[r2SCAN+U and HSE06] O9Ti3V2 in C2/c: frequency of the most intense IR-active phonon = 289 cm-1, highest infrared intensity among the vibrational modes = 3103 km/mol, combined IR intensity of all vibrational modes = 25123 km/mol, wavenumber of the highest-lying longitudinal polar phonon = 834 cm-1
[r2SCAN+U and HSE06] B4BaO12Ti3 in C2: frequency of the most intense IR-active phonon = 1344 cm-1, highest infrared intensity among the vibrational modes = 3467 km/mol, combined IR intensity of all vibrational modes = 27284 km/mol, wavenumber of the highest-lying longitudinal polar phonon = 1460 cm-1